Calculations on an O atom (neighbours Ga at 1.86 Å (which has 5 O), Ga at 1.90 Å (5 O), Zn at 2.00 Å (5 O)) in non-crystalline Ga-Zn oxide of metal composition Ga:Zn = 2:1 (defect-free, quenched sample 1) with r2SCAN ΔSCF (remark: not checked against measurements; a learned potential made the glass) yield a ΔBE(O 1s) relative to the O mean in the defect-free film of -0.77 eV.